Simulation summary

| formula | case | theory | remark | A_iso(¹³⁹La) [MHz] | b(¹³⁹La) (A∥ = a_iso + 2b) [MHz] |
|---|---|---|---|---|---|
| A-La2O3 | H_i–H_i pair, charge -1, spin 1/2, about C2 symmetry, nucleus: La with 7 O at 2.35 to 2.74 Å, 4.8 Å from the atom with the most spin, mean of 2 alike | HSE06 | this charge is never the stable one; the isotropic part lacks core polarization | 21.7 | 3.47 |